* VRuCoSi<sub>3</sub> (No. 160), ε<sub>biax</sub> = +2% in the (0001) plane, all other strains zero: N12 calculated band gap E<sub>g</sub> 0.0 eV